{"compound": "ordered CuInS0.5Se1.5", "space_group": "P1", "method": "PET-OMat-S+D3(BJ) (machine-learned potential)", "G_Hill [GPa]": 20.73, "Hill-averaged Young's modulus [GPa]": 56.01, "Hill-averaged Poisson ratio": 0.351, "isotropic aggregate V_P [km/s]": 4.034, "polycrystalline shear wave velocity [km/s]": 1.933, "elastic-constant Debye temperature T_D [K]": 226.2}
{"compound": "Y3Pt3Sn", "space_group": "Cmcm", "method": "MACE-MPA-0 (machine-learned potential)", "G_Hill [GPa]": 22.24, "Hill-averaged Young's modulus [GPa]": 61.46, "Hill-averaged Poisson ratio": 0.382, "isotropic aggregate V_P [km/s]": 3.403, "polycrystalline shear wave velocity [km/s]": 1.489, "elastic-constant Debye temperature T_D [K]": 176.1}
{"compound": "Ti3FeAl4", "space_group": "P4/mmm", "method": "MACE-MPA-0 (machine-learned potential)", "G_Hill [GPa]": 71.83, "Hill-averaged Young's modulus [GPa]": 182.3, "elastic tensor component C11 [GPa]": 218.9, "elastic tensor component C12 [GPa]": 77.77, "elastic tensor component C13 [GPa]": 110.7, "elastic tensor component C33 [GPa]": 154.2}
{"compound": "Cr2FeGaN", "space_group": "P4/mmm", "method": "r²SCAN", "remark": "doubtful", "G_Hill [GPa]": 58.69, "Hill-averaged Young's modulus [GPa]": 147.3, "elastic tensor component C11 [GPa]": 168.9, "elastic tensor component C12 [GPa]": 29.39, "elastic tensor component C13 [GPa]": 64.54, "elastic tensor component C33 [GPa]": 294.9}
{"compound": "TaW5Cr", "space_group": "Fmm2", "method": "MACE-MPA-0 (machine-learned potential)", "G_Hill [GPa]": 132.1, "Hill-averaged Young's modulus [GPa]": 350.7, "Hill-averaged Poisson ratio": 0.327, "isotropic aggregate V_P [km/s]": 5.456, "polycrystalline shear wave velocity [km/s]": 2.765, "elastic-constant Debye temperature T_D [K]": 367.6}
{"compound": "ordered Mg0.5Hg0.5PbP2", "space_group": "I-4", "system": "on the lattice of MgHgSn2P4", "method": "GGA-PBEsol", "G_Hill [GPa]": 21.72, "Hill-averaged Young's modulus [GPa]": 59.18, "elastic tensor component C11 [GPa]": 89.16, "elastic tensor component C12 [GPa]": 64.18, "elastic tensor component C13 [GPa]": 62.51, "elastic tensor component C33 [GPa]": 86.74}
{"compound": "Ba4BiI5", "space_group": "Immm", "method": "PET-OMat-S+D3(BJ) (machine-learned potential)", "G_Hill [GPa]": 9.31, "Hill-averaged Young's modulus [GPa]": 23.80, "Hill-averaged Poisson ratio": 0.278, "isotropic aggregate V_P [km/s]": 2.514, "polycrystalline shear wave velocity [km/s]": 1.395, "elastic-constant Debye temperature T_D [K]": 127.0}
{"compound": "RbTlSc2Se4", "space_group": "P-6m2", "system": "on the lattice of RbTlSc2S4", "method": "GAM", "G_Hill [GPa]": 30.72, "Hill-averaged Young's modulus [GPa]": 79.67, "elastic tensor component C11 [GPa]": 95.94, "elastic tensor component C12 [GPa]": 43.56, "elastic tensor component C13 [GPa]": 48.86}
{"compound": "Au3Mg", "space_group": "I4/mmm", "method": "EAM (force field)", "G_Hill [GPa]": 20.65, "Hill-averaged Young's modulus [GPa]": 58.89, "elastic tensor component C11 [GPa]": 140.9, "elastic tensor component C12 [GPa]": 131.8, "elastic tensor component C13 [GPa]": 122.5, "elastic tensor component C33 [GPa]": 150.7}
{"compound": "FePbTeO6", "space_group": "P-31c", "method": "PET-OMat-S (machine-learned potential)", "remark": "doubtful: it relaxed to a cell whose proportions differ from the given one's by over 8%", "G_Hill [GPa]": 49.96, "Hill-averaged Young's modulus [GPa]": 126.8, "maximum phonon frequency at Γ (simulation cell) [cm^-1]": 626.0, "energy per atom referenced to the P312 atomic arrangement [meV/atom]": -0.991, "Hill-averaged Poisson ratio": 0.269, "isotropic aggregate V_P [km/s]": 4.884}
{"compound": "Hf2MnIr2NiAl2", "space_group": "P-4m2", "method": "PET-OMat-S (machine-learned potential)", "G_Hill [GPa]": 72.07, "Hill-averaged Young's modulus [GPa]": 191.1, "elastic tensor component C11 [GPa]": 287.7, "elastic tensor component C12 [GPa]": 118.3, "elastic tensor component C13 [GPa]": 143.7, "elastic tensor component C33 [GPa]": 260.8}
{"compound": "Al5InNP3As2", "space_group": "Pm", "method": "SOGGA11", "G_Hill [GPa]": 35.80, "Hill-averaged Young's modulus [GPa]": 94.15, "Hill-averaged Poisson ratio": 0.315, "Vickers hardness H_V from an empirical formula [GPa]": 5.406, "isotropic aggregate V_P [km/s]": 6.156, "polycrystalline shear wave velocity [km/s]": 3.199}
{"compound": "Sc3Al2Ga2N7", "space_group": "R3m", "method": "MACE-MPA-0 (machine-learned potential)", "G_Hill [GPa]": 114.9, "Hill-averaged Young's modulus [GPa]": 293.7, "elastic tensor component C11 [GPa]": 426.0, "elastic tensor component C12 [GPa]": 150.0, "elastic tensor component C13 [GPa]": 93.79, "elastic tensor component C33 [GPa]": 455.7}
{"compound": "Sr2Ti3O8", "space_group": "C2/m", "method": "rigid-ion Morse (force field)", "G_Hill [GPa]": 35.05, "Hill-averaged Young's modulus [GPa]": 94.68, "Hill-averaged Poisson ratio": 0.351, "isotropic aggregate V_P [km/s]": 6.089, "polycrystalline shear wave velocity [km/s]": 2.919, "elastic-constant Debye temperature T_D [K]": 406.6}
{"compound": "ScC2", "space_group": "C2/c", "method": "PET-OMat-S (machine-learned potential)", "G_Hill [GPa]": 46.04, "Hill-averaged Young's modulus [GPa]": 119.3, "Hill-averaged Poisson ratio": 0.296, "isotropic aggregate V_P [km/s]": 6.981, "polycrystalline shear wave velocity [km/s]": 3.760, "elastic-constant Debye temperature T_D [K]": 550.1}
{"compound": "Nb2RuIrO8", "space_group": "Imm2", "method": "MACE-MPA-0 (machine-learned potential)", "G_Hill [GPa]": 64.32, "Hill-averaged Young's modulus [GPa]": 176.9, "Hill-averaged Poisson ratio": 0.375, "isotropic aggregate V_P [km/s]": 6.685, "polycrystalline shear wave velocity [km/s]": 2.986, "elastic-constant Debye temperature T_D [K]": 442.5}
{"compound": "Fe5BSi2", "space_group": "I4/mcm", "method": "PET-OMat-S (machine-learned potential)", "G_Hill [GPa]": 94.68, "Hill-averaged Young's modulus [GPa]": 241.8, "elastic tensor component C11 [GPa]": 361.9, "elastic tensor component C12 [GPa]": 109.7, "elastic tensor component C13 [GPa]": 92.58, "elastic tensor component C33 [GPa]": 318.7}
{"compound": "PdNiSi", "space_group": "P4/nmm", "method": "PET-OMat-S (machine-learned potential)", "G_Hill [GPa]": 60.93, "Hill-averaged Young's modulus [GPa]": 164.6, "elastic tensor component C11 [GPa]": 224.0, "elastic tensor component C12 [GPa]": 164.3, "elastic tensor component C13 [GPa]": 141.5, "elastic tensor component C33 [GPa]": 321.6}
{"compound": "Pb4CdSeTe4", "space_group": "I4/mmm", "method": "GFN1-xTB (tight binding)", "G_Hill [GPa]": 30.69, "Hill-averaged Young's modulus [GPa]": 81.86, "elastic tensor component C11 [GPa]": 118.3, "elastic tensor component C12 [GPa]": 100.4, "elastic tensor component C13 [GPa]": 35.78, "elastic tensor component C33 [GPa]": 158.5}
{"compound": "Rh6AgCu", "space_group": "C2/m", "method": "SevenNet-0 (machine-learned potential)", "G_Hill [GPa]": 48.63, "Hill-averaged Young's modulus [GPa]": 135.3, "Hill-averaged Poisson ratio": 0.392, "isotropic aggregate V_P [km/s]": 4.895, "polycrystalline shear wave velocity [km/s]": 2.065, "elastic-constant Debye temperature T_D [K]": 286.0}
{"compound": "MnCu3", "space_group": "Pm-3m", "method": "SevenNet-l3i5 (machine-learned potential)", "remark": "not the ground state", "G_Hill [GPa]": 39.98, "Hill-averaged Young's modulus [GPa]": 108.8, "elastic tensor component C11 [GPa]": 157.4, "elastic tensor component C12 [GPa]": 116.3, "elastic tensor component C44 [GPa]": 62.29, "Hill-averaged Poisson ratio": 0.360}
{"compound": "Cd7Al", "space_group": "Fm-3m", "method": "HSE", "G_Hill [GPa]": 21.15, "Hill-averaged Young's modulus [GPa]": 55.91, "elastic tensor component C11 [GPa]": 96.52, "elastic tensor component C12 [GPa]": 30.08, "elastic tensor component C44 [GPa]": 15.51, "Hill-averaged Poisson ratio": 0.322}
{"compound": "SrCu4Sb4", "space_group": "I4/m", "method": "PET-OMAD-S (machine-learned potential)", "G_Hill [GPa]": 19.32, "Hill-averaged Young's modulus [GPa]": 52.07, "elastic tensor component C11 [GPa]": 93.36, "elastic tensor component C12 [GPa]": 29.19, "elastic tensor component C13 [GPa]": 42.18, "elastic tensor component C33 [GPa]": 101.4}
{"compound": "InAl2P3", "space_group": "Imm2", "method": "r²SCAN", "G_Hill [GPa]": 45.72, "Hill-averaged Young's modulus [GPa]": 115.9, "Hill-averaged Poisson ratio": 0.268, "Vickers hardness H_V from an empirical formula [GPa]": 6.904, "isotropic aggregate V_P [km/s]": 6.624}